DFT results

[r2SCAN+rVV10] a-Si3N4 with F and NH in a rearranged structure, after HF adsorption at 6.9 per nm², 1.16 nm^2 surface supercell (remark: a rebuilt layer, which a real surface needn't reach; from a provisional projection; one patch of a glass that a learned potential made): avg. ICOHP (Si–N back bonds, intact), before modification, surface Si binding 1 added F = -8.22 eV, post-modification mean ICOHP of surviving back bonds to N at surface Si bonded to 1 added F = -8.51 eV